{"formula": "ordered In0.5Al0.5P0.5Sb0.5", "sg": "R3m", "xc": "r²SCAN", "volume [Å³ per atom]": 27}
{"formula": "BiSnSbTe4", "sg": "R3m", "case": "2D form, 1 layer", "xc": "optB88-vdW", "remark": "doubtful: it includes the strain energy of another functional's geometry", "energy of formation [eV per atom]": -0.2}
{"formula": "ordered Ta0.5Nb0.5As0.5P0.5", "sg": "Imm2", "case": "(010) surface plane, 8.5 Å film", "xc": "PW91", "computed band gap [eV]": 0.0}
{"formula": "rhombohedral KNbO3", "sg": "R3m", "case": "W substituting for Nb, 14.3% W", "xc": "PBE", "remark": "doubtful", "mean distance from the doped site to its 3 nearest neighbours [Å]": 1.937}
{"formula": "tetragonal SrHfO3", "sg": "I4/mcm", "xc": "PBEsol", "energy of formation [eV per atom]": -3.5, "lab value": "SrHfO3 (monoclinic): formation enthalpy -1827 kJ/mol"}
{"formula": "Ge5C", "sg": "P-62m", "case": "C_Ge^× (next to 1 C), 36-atom cell, C-rich", "xc": "PBE", "defect formation energy [eV]": 2.8}
{"formula": "pseudocubic In2CdSe4", "case": "Na_Cd, under +1% of biaxial strain in the (001) plane, 1 in 4", "xc": "mBJ", "net spin moment of the cell [μB]": 1, "largest spin moment on one atom [μB]": 0.112}
{"formula": "ordered Ga0.75Al0.25As0.75Sb0.25", "sg": "P3m1", "xc": "PET-OMAD-S (machine-learned potential)", "remark": "without LO-TO splitting", "top optical phonon [cm⁻¹]": 335}
{"formula": "ordered In0.5Ga0.5Se", "sg": "P-3m1", "xc": "PBE+D3(BJ)", "bulk modulus [GPa]": 28}
{"formula": "D03 W3Ta", "xc": "SevenNet-l3i5 (machine-learned potential)", "volume [Å³ per atom]": 17}
{"formula": "Cu2NI", "sg": "I-4m2", "xc": "LDA", "density of states within about 0.4 eV of the Fermi level [states/eV per atom]": 0.601}
{"formula": "GaIn2Se3", "sg": "Cm", "case": "2D form, 1 layer", "xc": "PBE+D3(BJ)", "remark": "doubtful", "ionization potential [eV]": 5.8}